[DFT-PBEsol] single-layer NbOI2-type NbOClBr in which Cl and Br occupy alternate bridge sites and each short metal pair straddles a bridging Cl, uniform polarization reversal at fixed lattice (remark: not checked against measurements): ferroelectric switching barrier = 14.64 meV per 8-atom cell